Compound  Symmetry  Case  Theory  Remark  Result
Zr3GaN  Cmcm  -  LDA  -  electronic DOS in a window of about ±0.2 eV centered on the Fermi energy 0.617 states/eV per atom
ordered Hf$_{0.5}$Zr$_{0.5}$Ge  Pmc2$_1$  (0 1 0) facet, 16.0 Å thick film  HSE06  -  electronic DOS in a window of about ±0.2 eV centered on the Fermi energy 0.475 states/eV per atom
W2B3  Imm2  (100) surface, 9.1 Å film  HSE06  -  electronic DOS in a window of about ±0.2 eV centered on the Fermi energy 0.225 states/eV per atom
Ta$_4$Co$_5$  I4/mmm  (1 0 0) facet, 16.0 Å thick film  PBEsol  -  electronic DOS in a window of about ±0.2 eV centered on the Fermi energy 0.946 states/eV per atom
Ti4IrCu  P4/mmm  (110) surface, 4.2 Å film  r2SCAN+SOC  -  electronic DOS in a window of about ±0.2 eV centered on the Fermi energy 1.389 states/eV per atom
Y3Co2  P-3m1  (0001) surface, 11.6 Å film  HSE06  -  electronic DOS in a window of about ±0.2 eV centered on the Fermi energy 0.651 states/eV per atom
Ba4AuAg2  C2/m  (110) surface, 13.8 Å film  r2SCAN  -  electronic DOS in a window of about ±0.2 eV centered on the Fermi energy 0.773 states/eV per atom
Ni$_2$GaP  -  film, in (010) orientation,, ca. 8 Å thick, in the ordered crystal's own setting, outermost P sites occupied by As  HSE06  -  electronic DOS in a window of about ±0.2 eV centered on the Fermi energy 0.366 states/eV per atom
Ta2Nb7  C2/m  (010) surface, 4.6 Å film  PBEsol  doubtful  electronic DOS in a window of about ±0.2 eV centered on the Fermi energy 1.327 states/eV per atom
Zr$_6$Ga$_2$Al  -  film, in (10$\bar{1}$0) orientation,, around 13 Å in thickness, indices relative to the ordered structure's axes  HSE06  -  electronic DOS in a window of about ±0.2 eV centered on the Fermi energy 0.985 states/eV per atom
In$_2$GeSTe$_2$  I4mm  (1 1 0) facet, 11.8 Å thick film  MS0  doubtful  electronic DOS in a window of about ±0.2 eV centered on the Fermi energy 0.286 states/eV per atom
CaMgLaAg  P4mm  (1 1 0) facet, 5.3 Å thick film  r2SCAN+SOC  -  electronic DOS in a window of about ±0.2 eV centered on the Fermi energy 0.858 states/eV per atom
Pt$_2$NiAg  R$\bar{3}$m  (11$\bar{2}$0) facet, 6.8 Å thick film  PBEsol  -  electronic DOS in a window of about ±0.2 eV centered on the Fermi energy 1.263 states/eV per atom; spin polarization near the Fermi level -52.26 %; largest atomic spin magnetic moment 0.848 Bohr magnetons
PdAuSb2  -  (10-10) film, about 15 Å thick  HSE06  -  electronic DOS in a window of about ±0.2 eV centered on the Fermi energy 0.374 states/eV per atom
Mg$_4$Ag$_3$Ge  R$\bar{3}$m  (11$\bar{2}$0) facet, 9.3 Å thick film  HSE06  -  electronic DOS in a window of about ±0.2 eV centered on the Fermi energy 0.279 states/eV per atom
VTc  Pm-3m  (110) surface, 10.6 Å film  r2SCAN  -  electronic DOS in a window of about ±0.2 eV centered on the Fermi energy 0.656 states/eV per atom
V$_4$GaGeC$_2$  P$\bar{6}$m2  -  PBEsol  -  electronic DOS in a window of about ±0.2 eV centered on the Fermi energy 0.540 states/eV per atom; Hill shear modulus 126.5 GPa; E$_{VRH}$ 312.4 GPa; stiffness matrix element C11 339.0 GPa; stiffness matrix element C12 99.45 GPa; stiffness matrix element C13 141.7 GPa
Sc4RhInGa2  R-3m  (11-20) surface, 11.8 Å film  r2SCAN  -  electronic DOS in a window of about ±0.2 eV centered on the Fermi energy 0.544 states/eV per atom
Nb$_3$In  P4/mmm  (1 1 0) facet, 9.6 Å thick film  HSE06  doubtful  electronic DOS in a window of about ±0.2 eV centered on the Fermi energy 0.730 states/eV per atom
CaFePN  P4/nmm  (100) surface, 3.6 Å film  HSE06  -  electronic DOS in a window of about ±0.2 eV centered on the Fermi energy 0.152 states/eV per atom; spin polarization near the Fermi level 99.67 %; largest atomic spin magnetic moment 2.527 Bohr magnetons
Ti$_2$MnIn  P4/mmm  -  HISS  -  electronic DOS in a window of about ±0.2 eV centered on the Fermi energy 0.234 states/eV per atom; Fermi velocity averaged over the Fermi surface 3.465 10⁵ m/s
ordered Hf$_{1.5}$Zr$_{0.5}$Co  Pmc2$_1$  (1 1 0) facet, 7.6 Å thick film  HSE06  -  electronic DOS in a window of about ±0.2 eV centered on the Fermi energy 0.555 states/eV per atom
Y$_3$PdZn$_2$  P4/mmm  (1 1 0) facet, 9.9 Å thick film  r2SCAN+SOC  -  electronic DOS in a window of about ±0.2 eV centered on the Fermi energy 0.796 states/eV per atom
Mg$_2$La$_3$Ag  P4/mmm  -  HSEsol  -  electronic DOS in a window of about ±0.2 eV centered on the Fermi energy 0.811 states/eV per atom